According to r2SCAN+rVV10 shifted to the HSE06 gap, Rb2GeOSeS in C2/m has a real part of the refractive index for E ∥ b at 589 nm of 1.79, a 589 nm refractive index for polarization 63° off the c-axis of 1.90 and a real part of the refractive index at 589 nm with the electric field 24° off the a axis of 2.09.